DFT results

We ran PBE0-D3(BJ) on r2SCAN+rVV10 geometries on the reaction Hf-O + NH3 → Hf-NH2 + H-O of one molecule with one Hf-O bond in amorphous phase of HfAl2O5 (at one 1.95 Å bond picked for a low transition state, with the attacked Hf bonded to 6 O, and the leaving O to 1 Al and 1 Hf at an angle of 161° to the bond) (remark: the same calculation in r2SCAN+rVV10 missed its lab check on reaction energies; a learned potential made the glass; other bonds change too; the search is unsure in glasses with a metal; the attacked bond doesn't fully break; includes a lasting rearrangement of the glass) and found that its reaction energy (from the free gas and the empty glass, negative if favourable) is 0.17 eV.